Computed values

Al6NP3As2 (space group Pm)
functional: PET-MAD-S 1.6 (machine-learned potential)
compression modulus: 85 GPa

TiNb2B2 (space group P4/mbm)
functional: PBEsol
compression modulus: 234 GPa

Cu4Ni4Pt (space group I4/mmm)
functional: r2SCAN
compression modulus: 203 GPa

BiLa2SbO4Te2 (space group Amm2)
functional: MACE-MPA-0 (machine-learned potential)
compression modulus: 64 GPa

Mo4Ni3 (space group P6/mmm)
functional: EAM (force field)
compression modulus: 168 GPa

Na (space group Im-3m)
functional: PET-OMat-S (machine-learned potential)
compression modulus: 8 GPa
experiment: bulk modulus = 6.8 GPa (bcc, 298 K)

Ag4Pd10NbTa (space group Cmmm)
functional: PBEsol
compression modulus: 182 GPa

TiCsSe2 (space group C2/c)
functional: PBEsol
compression modulus: 15 GPa

InZr4Ge (space group P4/mcc)
functional: MACE-MPA-0 (machine-learned potential)
compression modulus: 93 GPa

Ti2TaAlIr4Co8 (space group Fmm2)
functional: MACE-MPA-0 (machine-learned potential)
compression modulus: 235 GPa

AgTiZr (space group I4mm)
functional: PET-OMat-S (machine-learned potential)
compression modulus: 99 GPa

Hf5CN4 (space group I4/mmm)
functional: PBEsol
compression modulus: 277 GPa